Simulation summary

* hydroxylated monoclinic ZrO2(-111), with 4.5 bridging OH per nm², surface Zr atom (bonded to 6 O, and to Cl of the adsorbate; 1.5 Å below the adsorbate-free surface's top heavy atom) beside reacted SOCl2 (split into OS (on O and Zr), HCl (with H from the slab, on Zr) and Cl (on Zr)), coverage 0.75 per nm²: PBEsol ΔSCF on r2SCAN+rVV10 geometries (remark: its lab check passed, but had no case like this; other products may be lower; less sure for a transition metal in a compound) zirconium 3d5/2 core-electron binding energy shift (ΔCEBE) from the same level in the substrate 0.15 eV
* bare amorphous Al<sub>2</sub>O<sub>3</sub> substrate, Zr atom (bonded to 4 Cl, and to 2 O of the surface) of intact adsorbed ZrCl4, adsorption density 0.90 nm⁻²: r2SCAN ΔSCF on r2SCAN+rVV10 geometries (remark: not checked against measurements; one small patch, and a learned potential made the glass; at best metastable, as a reacted form is lower; less sure for a transition metal in a compound) Zr 3d5/2 BE shift from Zr with 4 bonded Cl neighbors in ZrCl<sub>4</sub> vapor -0.93 eV, initial-state contribution to the Zr 3d5/2 core-level shift relative to Zr bonded to 4 Cl in gas-phase ZrCl<sub>4</sub> 0.05 eV, final-state component ΔE<sub>final</sub> of the Zr 3d5/2 shift from Zr bonded to 4 Cl in ZrCl<sub>4</sub> gas -0.98 eV
* amorphous SiO<sub>2</sub> after drying, with 1.4 free OH/nm² and exposed, strained Si centers, Zr atom (bonded to 4 N, and to O of the surface) of intact adsorbed Zr(NEtMe)4, adsorption density 0.69 nm⁻²: r2SCAN ΔSCF on r2SCAN+rVV10 geometries (remark: not checked against measurements; one small patch, and a learned potential made the glass; the surface is metastable, as it has a lower form; at best metastable, as a reacted form is lower; less sure for a transition metal in a compound) core-level Zr 3d5/2 binding-energy shift (relative to Zr bonded to 4 N in gaseous Zr(NEtMe)4) 1.03 eV, initial-state part of the Zr 3d5/2 shift (relative to Zr bonded to 4 N in gaseous Zr(NEtMe)4) 1.61 eV, final-state (screening) part of the Zr 3d5/2 shift (relative to Zr bonded to 4 N in gaseous Zr(NEtMe)4) -0.58 eV